TiIrO4 in Cmmm, No. 65, V_O^{0} (next to 1 Ir and 2 Ti), 24-atom cell
functional: PBEsol
mean radial displacement of the defect's first coordination shell (positive outward): -0.041 angstrom
maximum displacement of a host atom from its unrelaxed position: 0.512 angstrom

Co3NiFe4 in Im-3m, No. 229, V_Ni^{0}, 32-atom cell
functional: PBE
mean radial displacement of the defect's first coordination shell (positive outward): -0.117 angstrom
maximum displacement of a host atom from its unrelaxed position: 0.117 angstrom

SnGeSiN4 in Pm, neutral N vacancy (site 4 of 8), 28-atom cell
functional: PBEsol
mean radial displacement of the defect's first coordination shell (positive outward): -0.013 angstrom
maximum displacement of a host atom from its unrelaxed position: 0.097 angstrom

V6PtSi in Pm-3, No. 200, v_Pt^{0}, 32-atom cell
functional: PBE
mean radial displacement of the defect's first coordination shell (positive outward): -0.048 angstrom
maximum displacement of a host atom from its unrelaxed position: 0.056 angstrom